Computed values

Q: What does MACE-MPA-0 (machine-learned potential) give for orthorhombic AlNi3(100) surface (Pmmn) (8.1 Å thick film)?
A: The E_surf is 2.02 J/m².

Q: What does HSE06 hybrid DFT give for cubic RhNaRb2F6(110) surface (Fm-3m) (12.0 Å thick film)?
A: The E_surf is 0.44 J/m².

Q: What does HSE06 hybrid DFT give for trigonal Pt2RhRu5(11-20) surface (P3m1) (5.4 Å thick film) (remark: doubtful: it includes the strain energy of another functional's geometry)?
A: The E_surf is 3.06 J/m².

Q: What does r2SCAN meta-GGA give for the (010) surface of Ag2SiSe3 (Cmc21) (10.8 Å film)?
A: The E_surf is 0.21 J/m².